1. stannite-type CZTS, chromium substituting for copper (Cr_Cu), 1/8 substitution: GGA-PBEsol (remark: doubtful: the moment doesn't fit the electron count, so bands are partly filled on this k-mesh) net μ_spin per cell 4.628 Bohr magnetons, maximum spin magnetic moment on a single atom 3.418 Bohr magnetons
2. tetragonal AgTi3 (P4/nmm, tetragonal): r²SCAN electronic density of states near the Fermi level (within about 0.4 eV) 1.095 states/eV per atom
3. Cu2ZrSSeTe (P-1), neutral Cu-on-S antisite, 24-atom cell: r2SCANh net μ_spin per cell 1 Bohr magnetons, maximum spin magnetic moment on a single atom 0.221 Bohr magnetons
4. monoclinic AuCoHf2(010) (P2_1/m, monoclinic), 4.2-Å-thick slab: GGA-PBEsol surface energy γ 2.0 J/m2
5. monoclinic CdZn3SSe2Te (Pm, monoclinic): PET-OMAD-S (machine-learned potential) E_f -0.6 eV atom⁻¹
6. monoclinic RuBa2O2Se2(010) (C2/m, monoclinic), 4.0-Å-thick slab: SevenNet-0 (machine-learned potential) surface energy γ 0.4 J/m2
7. tetragonal PdBaGeSi2(100) (I4mm, tetragonal), 4.4-Å-thick slab: r²SCAN (remark: doubtful) electronic density of states near the Fermi level (within about 0.2 eV) 0.483 states/eV per atom
8. hexagonal NbTiCN (P-6m2, hexagonal), neutral missing nitrogen atom (v_N) (next to 5 Ti), 36-atom supercell, referenced to the pure elements: GGA-PBEsol E_form 3.3 eV